Computed values

Calculations on TiO2 (titanium(IV) oxide) in Pa-3 (in the SnO2 lattice) with HSE06 hybrid DFT yield a calculated band gap of 2.5 eV. Measurements on unstrained TiO2 (phase not stated) find a band gap of 3.05 eV (above 800 K). Calculations on Al2NP in P3m1 (-1.5% biaxial strain parallel to (10-10)) with revPBE yield a calculated band gap of 0.0 eV. Calculations on C2NbSi in P3m1 (ε_[11-20] = +2%, uniaxial) with optB86b-vdW yield a calculated band gap of 0.0 eV. Calculations on NbO6TiZr in P3m1 with DFT-LDA yield a calculated band gap of 0.0 eV. Calculations on Al2O3 (aluminum(III) oxide) in R3m with DFT (PBE) yield a calculated band gap of 4.2 eV. Experiment gives Al2O3 (phase not stated) a band gap of 8.8 eV. Calculations on LaYO3 in P3m1 (-3.6% biaxial strain in the (11-20) plane, other dimensions held) with GW (G₀W₀@PBE) yield a calculated band gap of 5.5 eV. Calculations on GeSb2Te4 (GST-124) in R3m with rev-vdW-DF2 yield a calculated band gap of 0.2 eV. Calculations on AsGaPSb in R3m (in the GaAlPAs lattice) with r2SCAN meta-GGA yield a calculated band gap of 0.0 eV. Calculations on Mo5Nb2Ti in Cm with DFT-LDA yield a calculated band gap of 0.0 eV. Calculations on O5SbTa in Pm with PBE0@PBE yield a calculated band gap of 3.5 eV. With DFT (PBE), we obtain for ordered Sn0.5Ge0.5 in Pmma (uniaxial ε_[100] = +1.6%, ε⊥ = 0) a calculated band gap of 0.0 eV. Calculations on AgCuZr4 in C2/m (ε_[010] = +2.25%, uniaxial) with DFT-LDA yield a calculated band gap of 0.0 eV. With HSE06@PBE, we obtain for BiSbTe3 in Cc a calculated band gap of 0.5 eV. With DFT (PBE), we obtain for ordered In0.5Al0.5N in P3m1 (-3% biaxial strain parallel to (0001), zero out-of-plane strain) (remark: doubtful: the gap is so narrow that the bands may be crossed or inverted) a calculated band gap of 0.1 eV. In experiments on In0.5Al0.5N (alloy, wurtzite, P63mc), the optical gap is 2.56 eV (film, sputtered on sapphire, degenerate n-type 10^20-10^21 cm-3, Burstein-Moss shifted). Calculations on FeH6MgSr in F-43m (in the CaMgFeH6 lattice) with WC yield a calculated band gap of 1.5 eV. Calculations on HgS6Zn5 in P3m1 with r2SCAN meta-GGA yield a calculated band gap of 1.5 eV. Calculations on BiSeCl (bismuth selenide chloride) in Pnma with HSE06@PBE yield a calculated band gap of 2.3 eV. With LDA (VWN), we obtain for AgPt in P-6m2 a calculated band gap of 0.0 eV. With optB86b-vdW, we obtain for TiC in P63/mmc (at 10 GPa) a calculated band gap of 0.0 eV. With AM05, we obtain for BiI6InK2 in Fm-3m a calculated band gap of 0.3 eV. Calculations on AlInN3Y in P3m1 (-3% biaxial strain parallel to (0001)) with GW (G₀W₀@PBE) yield a calculated band gap of 2.0 eV. With r2SCAN meta-GGA, we obtain for HfSiO4 (hafnium(IV) silicate) in F-43m a calculated band gap of 5.4 eV. Measurements on HfSiO4 (amorphous) find a band gap of 6.0 eV. With HSE06@PBE, we obtain for trigonal antimony(III) iodide (external pressure of 4 GPa) a calculated band gap of 2.4 eV. In the lab, SbI3 (R-3) at ambient pressure shows a band gap of 2.3 eV. With HSE06@PBE, we obtain for Ta2O5 in Cmmm (+2% biaxial strain in the (100) plane) a calculated band gap of 4.0 eV. As measured, unstrained Ta2O5 (phase not stated) has a band gap of 4.2 eV (300 K).